Computed values

compound; symmetry; system; method; result
TlNO3; R3m; on the lattice of KNO3; DFT (PBEsol); "average nearest-neighbour interatomic distance 1.576 angstrom; average distance from the Tl site to its 9 nearest neighbors 2.857 angstrom"
InAgMgSe3; #8; -; hybrid DFT (HSE06); calculated electronic band gap 1.19 eV